ZrTi₂V₂N₅(001) slab (I4/mmm), 10.6 Å thick film / r2SCAN+SOC / electronic density of states near the Fermi level (within about 0.2 eV) 0.647 states/eV per atom
HfPdAgAl(110) slab (F4̄3m), 6.8 Å thick film / DFT-HSE06 (remark: doubtful) / electronic density of states near the Fermi level (within about 0.2 eV) 0.575 states/eV per atom
Co₂AgCu₂Al₅(010) slab (Cm), 8.0 Å thick film / DFT-r2SCAN / electronic density of states near the Fermi level (within about 0.2 eV) 0.440 states/eV per atom
LaAuAl(100) slab (Imm2), 4.6 Å thick film / DFT-PBEsol / electronic density of states near the Fermi level (within about 0.2 eV) 0.885 states/eV per atom
YScAu2Ge2 (P3m1), (11-20) surface, 8.7 Å film / rev-vdW-DF2 / electronic density of states near the Fermi level (within about 0.2 eV) 0.311 states/eV per atom
SrMg₂Zn₂In₂(112̄0) slab (R3̄m), 11.5 Å thick film / DFT-PBEsol (remark: doubtful) / electronic density of states near the Fermi level (within about 0.2 eV) 0.472 states/eV per atom
PtAg(010) slab (Pmmn), 4.7 Å thick film / DFT-PBEsol / electronic density of states near the Fermi level (within about 0.2 eV) 0.709 states/eV per atom
Ag3Cu4 (Cm) / DFT-PBEsol / electronic density of states near the Fermi level (within about 0.2 eV) 0.264 states/eV per atom
YV₂Al₄(101) slab (I4/mmm), 12.3 Å thick film / DFT-r2SCAN / electronic density of states near the Fermi level (within about 0.2 eV) 0.819 states/eV per atom
Hf₄Ru₅Sn(101) slab (P4/mmm), 9.5 Å thick film / DFT (LDA) / electronic density of states near the Fermi level (within about 0.2 eV) 0.505 states/eV per atom
RhNi₄Al₅ (P4/mmm) / SG4 / electronic density of states near the Fermi level (within about 0.2 eV) 0.387 states/eV per atom
LaRhPdP₂(100) slab (P4/nmm), 6.3 Å thick film / DFT-PBEsol / electronic density of states near the Fermi level (within about 0.2 eV) 0.630 states/eV per atom
In2GeSTe2 (I4mm) / DFT-PBEsol / electronic density of states near the Fermi level (within about 0.2 eV) 0.473 states/eV per atom
Ca₄AlSn₃(101) slab (I4/mcm), 8.0 Å thick film / DFT-r2SCAN / electronic density of states near the Fermi level (within about 0.2 eV) 0.435 states/eV per atom
Sc₅BiSe₄(001) slab (Immm), 9.7 Å thick film / HSEsol / electronic density of states near the Fermi level (within about 0.2 eV) 0.439 states/eV per atom
NpAsS(100) slab (P4/nmm), 3.8 Å thick film / SOGGA / electronic density of states near the Fermi level (within about 0.2 eV) 2.565 states/eV per atom / spin polarisation of the electronic states near the Fermi level 96.53 % / maximum atom-resolved spin moment 3.707 μ_B
Nb₂AgF₁₂ (P1̄), free-standing 2D crystal, 1 monolayer / vdW-DF2 / electronic density of states near the Fermi level (within about 0.2 eV) 0.375 states/eV per atom
ε1-Cu3Ge (Pmmn), (100) surface, 6.2 Å film / DFT-r2SCAN / electronic density of states near the Fermi level (within about 0.2 eV) 0.383 states/eV per atom
BaRhPdSb₂ (P4/nmm) / DFT-r2SCAN / electronic density of states near the Fermi level (within about 0.2 eV) 0.524 states/eV per atom
CaScB₄(112̄0) slab (P6/mmm), 7.9 Å thick film / DFT (LDA) / electronic density of states near the Fermi level (within about 0.2 eV) 0.353 states/eV per atom
ScNbRuRh (F-43m), (110) surface, 13.4 Å film / DFT-HSE06 (remark: doubtful) / electronic density of states near the Fermi level (within about 0.2 eV) 0.524 states/eV per atom
ScPtPdZn (I4̄m2) / DFT-PBEsol / electronic density of states near the Fermi level (within about 0.2 eV) 0.338 states/eV per atom / average vF 6.270 10⁵ m/s
CoSe (R-3m), sheet, 1 layer / r2SCAN+rVV10 / electronic density of states near the Fermi level (within about 0.2 eV) 0.810 states/eV per atom
Sc₃ZnAl₃Si₂ (P6̄2m) / HISS / electronic density of states near the Fermi level (within about 0.2 eV) 0.346 states/eV per atom
RhPt₈Al₂(001) slab (C2/m), 11.8 Å thick film / DFT-r2SCAN / electronic density of states near the Fermi level (within about 0.2 eV) 0.788 states/eV per atom
AuSn₅P₄(100) slab (I4/mmm), 7.8 Å thick film / DFT-r2SCAN (remark: doubtful) / electronic density of states near the Fermi level (within about 0.2 eV) 0.350 states/eV per atom
Fe₃N₂(100) slab (Pnma), 5.7 Å thick film / HISS / electronic density of states near the Fermi level (within about 0.2 eV) 0.122 states/eV per atom / spin polarisation of the electronic states near the Fermi level 10.80 % / maximum atom-resolved spin moment 3.004 μ_B
MoRhCo₂ (P3m1) / r2SCAN+rVV10 / electronic density of states near the Fermi level (within about 0.2 eV) 0.811 states/eV per atom / average vF 3.579 10⁵ m/s / spin polarisation of the electronic states near the Fermi level -40.87 % / maximum atom-resolved spin moment 2.051 μ_B
NbCuAl(110) slab (I4mm), 12.2 Å thick film / r2SCAN+SOC / electronic density of states near the Fermi level (within about 0.2 eV) 0.483 states/eV per atom
Pd8AuZn2 (C2/m), (100) surface, 13.1 Å film / r2SCAN+SOC / electronic density of states near the Fermi level (within about 0.2 eV) 0.853 states/eV per atom
YCu₄Zn₂(101) slab (I4/mmm), 7.8 Å thick film / DFT-r2SCAN / electronic density of states near the Fermi level (within about 0.2 eV) 0.525 states/eV per atom
Hf₂RuRh (Fm3̄m) / DFT-HSE06 / electronic density of states near the Fermi level (within about 0.2 eV) 0.666 states/eV per atom / average vF 4.893 10⁵ m/s